compound; functional; remark; result
amorphous Al0.6B0.4O1.09N0.27/4H-SiC interface; r2SCAN with hybrid band edges; a learned potential made the glass; hole tunneling barrier 2.223 eV
crystalline W3HfC4 on amorphous HfO2; r2SCAN with HSE06 band edges; "a learned potential made the glass; doubtful"; φBp 3.988 eV